Computed values

crystal  space group  functional  result
monoclinic Lu1 O4 Sb1  No. 14  DFT (PBE)  ρ 7.60 g/cm3; E_compound − E_competing phases 26 meV per atom; cohesion energy 5.51 eV/atom
LaTh4Sb12  Im-3  DFT (r2SCAN)  formation energy per atom -0.3 eV/atom